Calculated properties

Crystal  Case  Functional  Remark  Result
a-Ga-Zn-O (cation ratio Ga:Zn = 1:5)  Zn atom (bonded to 4 O at 1.94 to 2.00 Å) (the 2nd highest in coupling of 3 such), no defects, quench #7  LAK on r2SCAN geometries  such values missed their lab check; a learned potential made the glass  QCC C_Q for Zn-67 9.0 MHz
a-Ga-Zn-O (cation ratio Ga:Zn = 1:2)  Zn atom (with a share of the trapped electrons; neighbours O at 1.98, 2.12 and 2.34 Å; nearest metal Zn at 2.40 Å; 3.78 Å from the defect) at interstitial H (charge -1; as a hydroxyl; nearest metals Ga at 2.4 Å, Ga at 2.5 Å, Zn at 2.8 Å, Ga at 2.8 Å and Zn at 3.3 Å)  LAK on r2SCAN geometries  such values missed their lab check; a learned potential made the glass; it may ionize in a larger cell; metals trap two of the electrons, and in HSE06 such forms are almost never as stable as charge +1; includes a lasting rearrangement of the glass  QCC C_Q for Zn-67 -30.9 MHz; EFG asymmetry parameter η 0.67